| Crystal | Case | Method | Remark | Result |
|---|---|---|---|---|
| aqueous-phase reaction [TiO(H₂O)₅]²⁺ + C₂H₆O₂ → [TiO(C₂H₆O₂)(H₂O)₃]²⁺ + 2 H₂O | ligand, in any protonation state: ethylene glycol | PBE0-D3(BJ)/SMD//B3LYP-D4 with no outer waters | not checked against measurements, and ωB97M-V/SMD's mean absolute error on binding constants is 9.3 log units | log_10 K (25 °C) 1.1 |
| amorphous oxide with a metal composition of In:Ga:Zn = 2:1:2 | In atom (neighbours O at 2.04, 2.06, 2.18, 2.19 and 2.22 Å; nearest metal Zn at 3.12 Å; 2.68 Å from the defect) at interstitial H (charge +1; as a hydroxyl; nearest metals Zn at 2.5 Å, In at 2.7 Å, Zn at 2.7 Å, In at 2.8 Å and In at 3.5 Å) | r²SCAN ΔSCF | not checked against measurements; a learned potential made the glass; includes a lasting rearrangement of the glass; without the cell's charged background, about 0.2 eV higher per unit of positive charge | indium 3d core-level binding energy minus its mean value in the film without defects 0.42 eV |
| amorphous oxide with a metal composition of In:Ga:Zn = 2:3:1 | hydroxyl's O at interstitial H (charge +1) | LAK with a full core hole on r²SCAN geometries | such values missed their lab check; a learned potential made the glass; some sites aren't minima in HSE06; some sites include a lasting rearrangement of the glass | O K-edge XANES centre-of-gravity shift relative to the defect-free host at the same atom, averaged over the 6 sites coordinated by 3 In 0.94 eV; average shift in the center of gravity of the O K-edge absorption relative to the same atom without the defect (9 sites with 1 In and 1 Ga nearest neighbors) 0.94 eV; average shift in the center of gravity of the O K-edge absorption relative to the same atom without the defect (3 sites with 1 In and 2 Ga nearest neighbors) 1.22 eV; average defect-induced shift in the spectral centroid of the O K edge, same atom with and without the defect, for the 4 absorbing sites bonded to 1 In, 1 Ga and 1 Zn 0.83 eV |
| chlorine-terminated m-HfO₂(1̄11) with a Cl surface density of 9.2 nm⁻² | reaction Hf* + 4 Cl* + 2 NH3(g) → Hf vacancy + HfCl2(NH2)2(g) + 2 HCl(g) at a top Hf atom (originally bonded to 4 O and 3 Cl), surface area of 1.31 nm² per cell | HSE06-D3(BJ)//r²SCAN+rVV10 | r2SCAN+rVV10 missed its lab check on which materials etch; includes the strain of a crowded layer; may include a rearrangement of the surface | overall reaction energy per removed atom 3.78 eV |